Calculated properties

Compound, Symmetry, Theory, Result
AsBiP₂Zr₄, No. 187, r²SCAN, "electrons per atom (filled shells, Zr 4d) 3.1; band centre from the Fermi level (filled shells, Zr 4d) -2.80 eV; electrons per atom (filled shells, Bi 6s) 1.6; band centre from the Fermi level (filled shells, Bi 6s) -11.20 eV; electrons per atom (filled shells, Bi 6p) 3.6; band centre from the Fermi level (filled shells, Bi 6p) -2.80 eV"
MgIr6Ga5, Cmmm, r²SCAN, "electrons per atom (filled shells, Ir 5d) 8.2; band centre from the Fermi level (filled shells, Ir 5d) -3.47 eV; electrons per atom (filled shells, Ga 4s) 1.0; band centre from the Fermi level (filled shells, Ga 4s) -8.64 eV; electrons per atom (filled shells, Ga 4p) 2.3; band centre from the Fermi level (filled shells, Ga 4p) -5.31 eV"
frolovite (calcium tetrahydroxyborate), -, r2SCAN+rVV10, "electrons per atom (filled shells, H 1s) 0.4; band centre from the valence band top (filled shells, H 1s) -6.57 eV; electrons per atom (filled shells, B 2p) 1.1; band centre from the valence band top (filled shells, B 2p) -5.87 eV; electrons per atom (filled shells, O 2p) 5.0; band centre from the valence band top (filled shells, O 2p) -3.49 eV"
PdRu₆Ta₅, No. 71, r²SCAN, "electrons per atom (filled shells, Ta 5d) 3.7; band centre from the Fermi level (filled shells, Ta 5d) -3.63 eV; electrons per atom (filled shells, Ru 4d) 7.3; band centre from the Fermi level (filled shells, Ru 4d) -3.29 eV; electrons per atom (filled shells, Pd 4d) 9.2; band centre from the Fermi level (filled shells, Pd 4d) -3.58 eV"
Au₄Mg₂Ni, No. 139, r²SCAN, "electrons per atom (filled shells, Ni 3d) 9.0; band centre from the Fermi level (filled shells, Ni 3d) -1.33 eV; electrons per atom (filled shells, Au 5d) 9.8; band centre from the Fermi level (filled shells, Au 5d) -4.96 eV"
KSrInAs2, C2/m, r2SCAN+rVV10, "electrons per atom (filled shells, K 3p) 6.0; band centre from the valence band top (filled shells, K 3p) -14.52 eV; electrons per atom (filled shells, In 5s) 1.1; band centre from the valence band top (filled shells, In 5s) -5.70 eV; electrons per atom (filled shells, In 5p) 1.8; electrons per atom (filled shells, As 4s) 1.7"
hexagonal diiron phosphide, -, r²SCAN, "electrons per atom (filled shells, Fe 3d) 6.9; band centre from the Fermi level (filled shells, Fe 3d) -2.54 eV; electrons per atom (filled shells, P 3p) 3.8; band centre from the Fermi level (filled shells, P 3p) -5.77 eV"
Ti4OS8Cl6, C2/c, r2SCAN+rVV10, "electrons per atom (filled shells, Ti 3d) 2.4; band centre from the valence band top (filled shells, Ti 3d) -2.35 eV; electrons per atom (filled shells, O 2p) 4.9; band centre from the valence band top (filled shells, O 2p) -4.92 eV; electrons per atom (filled shells, S 3p) 4.1; band centre from the valence band top (filled shells, S 3p) -2.73 eV"
Ag₂Cu₂F₅, No. 74, r2SCAN+U, "electrons per atom (filled shells, Ag 4d) 9.9; band centre from the valence band top (filled shells, Ag 4d) -2.05 eV; electrons per atom (filled shells, Cu 3d) 9.4; band centre from the valence band top (filled shells, Cu 3d) -3.30 eV; electrons per atom (filled shells, F 2p) 5.7; band centre from the valence band top (filled shells, F 2p) -5.06 eV"
AlGa₂Ni₅, No. 139, r²SCAN, "electrons per atom (filled shells, Al 3p) 2.4; band centre from the Fermi level (filled shells, Al 3p) -4.17 eV"
MgRh₄Zn₈, No. 139, r²SCAN, "electrons per atom (filled shells, Rh 4d) 8.8; band centre from the Fermi level (filled shells, Rh 4d) -2.45 eV; electrons per atom (filled shells, Zn 3d) 10; band centre from the Fermi level (filled shells, Zn 3d) -7.35 eV"
CoNbS₂, No. 14, r²SCAN, "electrons per atom (filled shells, Co 3d) 7.8; band centre from the Fermi level (filled shells, Co 3d) -2.26 eV; electrons per atom (filled shells, Nb 4d) 4.2; band centre from the Fermi level (filled shells, Nb 4d) -3.41 eV; electrons per atom (filled shells, S 3p) 4.5; band centre from the Fermi level (filled shells, S 3p) -4.99 eV"
C₁₆H₁₀N₄O₅, No. 15, r2SCAN+rVV10, "electrons per atom (filled shells, C 2p) 2.5; band centre from the valence band top (filled shells, C 2p) -5.44 eV; electrons per atom (filled shells, H 1s) 0.6; band centre from the valence band top (filled shells, H 1s) -6.78 eV; electrons per atom (filled shells, O 2p) 4.5; band centre from the valence band top (filled shells, O 2p) -4.46 eV"
GdIr₂La₂Mg₃Pd, No. 38, r²SCAN, "electrons per atom (filled shells, La 5d) 2.4; band centre from the Fermi level (filled shells, La 5d) -2.41 eV; electrons per atom (filled shells, La 4f) 0.2; band centre from the Fermi level (filled shells, La 4f) -1.87 eV; electrons per atom (filled shells, Gd 5d) 2.2; band centre from the Fermi level (filled shells, Gd 5d) -2.43 eV"
C₁₉H₁₂O₂S₂, No. 15, r2SCAN+rVV10, "electrons per atom (filled shells, S 3p) 3.7; band centre from the valence band top (filled shells, S 3p) -3.61 eV"
CuMg₃Rh, No. 63, r²SCAN, "electrons per atom (filled shells, Rh 4d) 9.0; band centre from the Fermi level (filled shells, Rh 4d) -2.18 eV; electrons per atom (filled shells, Cu 3d) 9.9; band centre from the Fermi level (filled shells, Cu 3d) -3.20 eV"
Ag₁₀GaMg₆, No. 162, r²SCAN, "electrons per atom (filled shells, Ag 4d) 9.9; band centre from the Fermi level (filled shells, Ag 4d) -5.13 eV; electrons per atom (filled shells, Ga 4s) 1.7; band centre from the Fermi level (filled shells, Ga 4s) -5.91 eV; electrons per atom (filled shells, Ga 4p) 3.2; band centre from the Fermi level (filled shells, Ga 4p) -2.36 eV"
DyCuPb, P63/mmc, r²SCAN, "electrons per atom (filled shells, Pb 6p) 3.3; band centre from the Fermi level (filled shells, Pb 6p) -2.61 eV"
C₃Hf₆N₂O, No. 12, r²SCAN, "electrons per atom (filled shells, N 2p) 4.2; band centre from the Fermi level (filled shells, N 2p) -5.35 eV"
Br₈La₂Sn, No. 12, r2SCAN+rVV10, "electrons per atom (filled shells, Br 4p) 5.3; band centre from the valence band top (filled shells, Br 4p) -2.35 eV"
B₆In₄O₁₅, No. 146, r²SCAN, "electrons per atom (filled shells, In 5s) 0.5; band centre from the valence band top (filled shells, In 5s) -5.48 eV; electrons per atom (filled shells, In 5p) 0.7; band centre from the valence band top (filled shells, In 5p) -4.05 eV; electrons per atom (filled shells, B 2p) 1.0; band centre from the valence band top (filled shells, B 2p) -4.47 eV"
Ge₃InPd₄Sr₂, No. 115, r²SCAN, "electrons per atom (filled shells, Pd 4d) 9.3; band centre from the Fermi level (filled shells, Pd 4d) -3.40 eV; electrons per atom (filled shells, In 5s) 1.3; band centre from the Fermi level (filled shells, In 5s) -5.62 eV; electrons per atom (filled shells, In 5p) 2.1; band centre from the Fermi level (filled shells, In 5p) -2.97 eV"
La3MgGa2, P4/mmm, r²SCAN, "electrons per atom (filled shells, La 5d) 2.3; band centre from the Fermi level (filled shells, La 5d) -1.61 eV; electrons per atom (filled shells, La 4f) 0.2; band centre from the Fermi level (filled shells, La 4f) -0.89 eV; electrons per atom (filled shells, Ga 4s) 1.2; band centre from the Fermi level (filled shells, Ga 4s) -5.93 eV"
C₅H₉Br₄FeN₂, No. 4, r2SCAN+rVV10, "electrons per atom (filled shells, C 2p) 2.9; band centre from the valence band top (filled shells, C 2p) -5.11 eV; electrons per atom (filled shells, Br 4p) 5.5; band centre from the valence band top (filled shells, Br 4p) -1.30 eV"
Mn3Ru4Ga, Pmmm, r²SCAN, "electrons per atom (filled shells, Mn 3d) 5.5; band centre from the Fermi level (filled shells, Mn 3d) -2.89 eV; electrons per atom (filled shells, Ru 4d) 7.4; band centre from the Fermi level (filled shells, Ru 4d) -2.57 eV; electrons per atom (filled shells, Ga 4s) 1.1; band centre from the Fermi level (filled shells, Ga 4s) -7.37 eV"
In₃Sc₁₂Zn, No. 123, r²SCAN, "electrons per atom (filled shells, In 5p) 2.9; band centre from the Fermi level (filled shells, In 5p) -1.89 eV"
Pt₄SiSr₂Zn₃, No. 115, r²SCAN, "electrons per atom (filled shells, Pt 5d) 9.3; band centre from the Fermi level (filled shells, Pt 5d) -3.34 eV; electrons per atom (filled shells, Zn 3d) 10; band centre from the Fermi level (filled shells, Zn 3d) -7.29 eV; electrons per atom (filled shells, Si 3p) 3.1; band centre from the Fermi level (filled shells, Si 3p) -3.73 eV"
Al₄Pd₃PtY₂, No. 115, r²SCAN, "electrons per atom (filled shells, Al 3p) 2.2; band centre from the Fermi level (filled shells, Al 3p) -3.04 eV"
GaNb₆Pt, No. 139, r²SCAN, "electrons per atom (filled shells, Ga 4p) 2.3; band centre from the Fermi level (filled shells, Ga 4p) -2.80 eV"
C24H36CoN2O8, P1, r2SCAN+rVV10, "electrons per atom (filled shells, C 2p) 2.8; band centre from the valence band top (filled shells, C 2p) -5.66 eV; electrons per atom (filled shells, O 2p) 4.8; band centre from the valence band top (filled shells, O 2p) -4.76 eV"
GeNiO₆Pt, No. 163, r2SCAN+U, "electrons per atom (filled shells, Ni 3d) 8.1; band centre from the Fermi level (filled shells, Ni 3d) -2.98 eV; electrons per atom (filled shells, Pt 5d) 7.3; band centre from the Fermi level (filled shells, Pt 5d) -4.56 eV; electrons per atom (filled shells, Ge 4s) 0.6; band centre from the Fermi level (filled shells, Ge 4s) -7.80 eV"
Cu₄Pd₈Sr, No. 139, r²SCAN, "electrons per atom (filled shells, Pd 4d) 9.5; band centre from the Fermi level (filled shells, Pd 4d) -2.31 eV; electrons per atom (filled shells, Cu 3d) 9.8; band centre from the Fermi level (filled shells, Cu 3d) -2.22 eV"